Computed values

According to r2SCAN+rVV10, molybdenum (110) surface, bare before adsorption, with 1.2 × 10¹⁴ Cl atoms/cm² adsorbed (0.84 nm² cell) (remark: from a provisional projection) has an average Cl–Mo ICOHP of added Cl bonded to 3 Mo of -2.06 eV and a mean Cl-Mo bond order (ICOBI) for added Cl bonded to 3 Mo of 0.30.